Simulation summary

Formula	System	Functional	Remark	Result
(001) face of silicon (2×1 structure, rest of the surface covered with Cl)	band of the bend of SiH bonded to two Cl and Si (the lower in wavenumber of 2 such; one mode per cell) at the reacting site after the step SiHCl3(g) → SiHCl2* + Cl* (at the two atoms of one dimer (bare Si and bare Si)), A_cell = 2.4 nm²	PBEsol	the product may have lower forms	harmonic normal-mode frequency 708 1/cm
α-cristobalite SiO2(101) slab bearing 4.9 single silanols (≡Si-OH) per square nanometer of surface	loss peak (mostly the O-H stretch of hydrogen-bonded OH bonded to Si; the higher in wavenumber of 2 such) in the infrared difference spectrum (after less before, reacting groups only, field normal to the surface, 20 cm-1 line width) of the step Ta-O-H* + HfCl4 → Ta-O-HfCl3* + HCl (earlier: TaCl5 binds at O-H and loses Cl as HCl, then H2O replaces the grafted group's Cl with OH, releasing HCl (four times)), A_cell = 1.6 nm²	r2SCAN+rVV10	such values missed their lab check in r2SCAN+rVV10; the product may have lower forms	harmonic normal-mode frequency 3619 1/cm
Ru(0001) + 1/4 ML O (hcp hollows, 2×2)	band of the skeletal bend at N bonded to two C and two Ru (mixed with the symmetric Ru-N stretch of N bonded to two C and two Ru; the higher in wavenumber of 2 such; one mode per cell) at the reacting site after the step Hf(NMe2)4 → Hf(NMe2)3* + NMe2*, A_cell = 1.0 nm²	PBEsol	such values missed their lab check in r2SCAN+rVV10; the product may have lower forms	harmonic normal-mode frequency 540 1/cm
β-Si3N4(0001) with 6.0 NH2 and 6.0 NH per nm²	band of the antisymmetric C-H stretch of CH3 bonded to N (the higher in wavenumber of 2 such; 2 modes per cell) at the reacting site before the step N-Hf(NH2)(NMe2)2* + NH3 → N-Hf(NH2)2(NMe2)* + HNMe2 (earlier: Hf(NMe2)4 binds at N-H and loses NMe2 as HNMe2, then NH3 replaces the grafted group's NMe2 with NH2, releasing HNMe2), 1.5 nm² cell	PBEsol	such values missed their lab check in r2SCAN+rVV10	intensity-weighted band center in the harmonic approximation 2999 1/cm
hydroxylated monoclinic HfO2(-111), with 2.3 terminal OH and 2.3 bridging OH per nm²	band of the O-H stretch of hydrogen-bonded OH bonded to two Hf (the lower in wavenumber of 2 such; one mode per cell) at the reacting site after the step O-H* + O-Hf(OH)3* → (O)2Hf(OH)2* + H2O (earlier: HfCl4 binds at O-H and loses Cl as HCl, then H2O replaces the grafted group's Cl with OH, releasing HCl (three times)), 1.3 nm² cell	r2SCAN+rVV10	such values missed their lab check in r2SCAN+rVV10; the product may have lower forms	harmonic normal-mode frequency 3121 1/cm; harmonic frequency ω of the deuterated analog (D for H) 2276 1/cm
a-InGaZnO4 (6.9 OH/nm²)	band of the bend of OH bonded to two Zn (one mode per cell) at the reacting site after the step O-H* + O-SiH3* → (O)2SiH2* + H2 (earlier: SiH3(NiPr2) binds at O-H and loses NiPr2 as HNiPr2), A_cell = 1.2 nm²	PBEsol	such values missed their lab check in r2SCAN+rVV10; one small patch, and a learned potential made the glass; the product may have lower forms	harmonic normal-mode frequency 749 1/cm